Compound, Symmetry, System, Method, Remark, Result
the reaction CH2NH2* → CH2NH* + H* on Al/Ni-terminated NiAl(110), -, -, RPBE//rev-vdW-DF2, -, energy barrier for the surface reaction from the adsorbed initial state 1.16 eV
Si at the Σ9 (221)[1-10] symmetric tilt grain boundary in fcc Cu, -, one solute atom per 0.77 nm², RPBE, the same calculation in r2SCAN missed its lab check, "minimum segregation energy over all sites, relative to a substitutional site in bulk Cu (negative if bound) -0.20 eV"
α-cristobalite SiO2(101) with 4.9 single silanols per nm², -, "band of the O-H stretch of weakly hydrogen-bonded OH bonded to Si (the lower in wavenumber of 2 such; one mode per cell) at the reacting site after the step O-H* + MoOCl4 → O-MoOCl3* + HCl, 1.6 nm² cell", rev-vdW-DF2, not checked against measurements; the product may have lower forms, per-cell infrared absorption intensity for light polarized normal to the surface 130 km/mol
gallium arsenide, -, -, PBEsol (partly with r2SCAN force constants) + 3- and 4-phonon and isotope scattering, not checked against measurements, average phonon scattering rate at 0.5 THz and 300 K 1.9 ns⁻¹; average phonon scattering rate at 1 THz and 300 K 5.0 ns⁻¹; average phonon scattering rate at 1.5 THz and 300 K 11 ns⁻¹; average phonon scattering rate at 2 THz and 300 K 45 ns⁻¹; average phonon scattering rate at 3 THz and 300 K 70 ns⁻¹; average phonon scattering rate at 4 THz and 300 K 130 ns⁻¹
the gas-phase reaction Fe(C5Me5)2 → Fe(C5Me5) + C5Me5, -, -, a collision-limit estimate on r2SCAN-D4//PBE0-D3(BJ), not checked against measurements; the functionals disagree widely, log10 of the upper-bound first-order rate constant (s⁻¹) in the high-pressure limit at 200 °C -25.7; log10 of the upper-bound first-order rate constant (s⁻¹) in the high-pressure limit at 300 °C -17.0; log10 of the upper-bound first-order rate constant (s⁻¹) in the high-pressure limit at 400 °C -11.0
pre-reaction complex in the gas-phase reaction of MoCl5 with Si(OH)(OSiH3)3 to give Mo(OSi(OSiH3)3)Cl4 and HCl, -, doublet; second reactant: a molecular model of a lone silanol; surface modeled: silica, ωB97X-D3(BJ), -, molybdenum–chlorine distance for the bond that the reaction cleaves 2.30 Å; Mayer bond order of the reaction's scissile Mo–Cl bond 1.09; hydrogen–oxygen distance for the bond that the reaction cleaves 0.97 Å; Mayer bond order of the reaction's scissile H–O bond 0.90; d(Mo–O) for the bond formed by the reaction 2.22 Å; bond order (Mayer) of the Mo–O bond formed on going from reactants to products 0.29
zircon (ZrSiO4), -, "Cu hopping between interstitial positions, path: the lowest for long-range travel along one line, charge +1", r²SCAN, not checked against measurements, "activation energy for migration 0.04 eV; activation volume for migration (positive when the barrier increases with pressure) 0.3 Å³; dE_m/dε for in-plane biaxial strain, (001) plane (ε > 0 in tension) -12 meV/%; smallest signed change in migration barrier per unit tensile strain over all orientations, uniaxial stress along [100] -7 meV/%; maximum strain derivative of the migration barrier over orientations, uniaxial stress along [100] (tensile strain positive) -4 meV/%"
"freestanding HfO2 membrane with (001) faces and 6 cation layers, derived from the centrosymmetric Pbcn polymorph", -, "orientation given for a 4.9 × 5.7 × 5.2 Å bulk cell, each surface carrying 2 adsorbed H2O per 28 Å²", r2SCAN+rVV10, not checked against measurements, avg. bond length of surface O (CN = 3) 2.08 Å; average Bader charge of surface O_3c -1.33 e; average metal–OH bond length of surface μ_1-OH 2.04 Å; mean Bader charge qB of surface OH ligands bound to 1 metal centre -0.67 e; average bond length d_avg between surface OH and its 2 coordinating cations 2.12 Å; mean QTAIM charge of surface OH with 2 nearest-neighbour cations -0.68 e
bare W(110) surface, -, "reaction Mo(MeCp)(CO)2(NO) → Mo(MeCp)(CO)(NO)* + CO* (Mo(MeCp)(CO)2(NO) = dicarbonyl(methylcyclopentadienyl)(nitrosyl)molybdenum) at a full inhibitor layer of (dimethylamino)trimethylsilane (bound by SiMe3(NMe2) → SiC5H14N* + ½ H2; 2.0 per nm²), supercell area of 1.48 nm²", r2SCAN+rVV10, "not checked against measurements; other bonds change too; the inhibitors move aside, over an unknown barrier", adsorbed-product state energy with respect to the isolated reactants -8.11 eV
CuAu-ordered GaAlAs2, P-4m2, "interstitial Au, an ordered alloy", r2SCAN with HSE06 band edges, "a lower state may be missing; spin-orbit coupling matters here, and is left out; less sure for a partly filled d or f shell", charge-state transition level (1+/1-) referenced to the VBM 1.28 eV; charge-state transition level (1+/1-) under the CBM 0.57 eV
O-vacancy defect in a-In-Ga-Zn-O of metal composition In:Ga:Zn = 3:1:2 (atomic), -, "number of atoms: 168, sample index: 3, Fermi level: CBM, reference: ½O2", r²SCAN, a learned potential made the glass; not checked against measurements, "formation energy E^f[X^q] of the lowest-energy site, q = +2 1.66 eV; formation energy E^f[X^q] of the lowest-energy site, q = 0 2.67 eV"
"interstitial K in PSG, P/Si = 0.125", -, "in the +1 charge state, mean over the most stable site of each cell", r²SCAN, this method missed its lab check; the glass is a bond-switching model, shortest K–X distance (X = any atom) 2.60 Å
gas-phase reaction GaBr2 → GaBr + Br, -, -, a collision-limit estimate on PBE0-D3(BJ), not checked against measurements, log10 of the upper-bound first-order rate constant (s⁻¹) in the high-pressure limit at 200 °C -2.5; log10 of the upper-bound first-order rate constant (s⁻¹) in the high-pressure limit at 300 °C 0.6; log10 of the upper-bound first-order rate constant (s⁻¹) in the high-pressure limit at 400 °C 2.8
a-In–Ga–Zn–O with cation ratio In:Ga:Zn = 5:1:6, -, "O atom (bonded to 3 In and 1 Ga at 1.90 to 2.41 Å), pristine, quenched model 3", r²SCAN, such values missed their lab check; a learned potential made the glass, ¹⁷O quadrupolar coupling constant C_Q 2.75 MHz; electric-field-gradient (EFG) asymmetry η 0.15
amorphous Ga-Zn-O with Ga:Zn = 1:1, -, "O atom (bonded to 1 Ga and 2 Zn at 1.85 to 1.97 Å), pristine, quenched model 2", LAK on r2SCAN geometries, such values missed their lab check; a learned potential made the glass, ¹⁷O quadrupolar coupling constant C_Q 5.32 MHz
decomposition of the SiH adsorbate to H and Si adatoms on nickel (111), -, -, optB88-vdW//rev-vdW-DF2, not checked against measurements, reaction energy with each species adsorbed separately -0.14 eV